Calculations on the (101) surface of Fe5Ir [P4/mmm] (10.7 Å film) with r2SCAN yield a net moment of 2.58 μB/atom.

With MS1, we obtain for the (1 0 0) facet of TiCrN [P4/nmm, tetragonal] (t_film = 4.4 Å) (remark: doubtful) a net moment of 0.47 μB/atom.

With PBEsol, we obtain for Mn₂FePtNiPd₇ [Cm, monoclinic] a net moment of 1.15 μB/atom.

With HSE06, we obtain for the (1 0 0) facet of FeCo₃ [I4/mmm, tetragonal] (t_film = 5.2 Å) a net moment of 2.20 μB/atom.